DFT results

According to DD-r2SCANH with spin-orbit coupling, RhSbTe [P213] has a DD-r2SCANH minimum direct gap minus fundamental gap of 0.24 eV.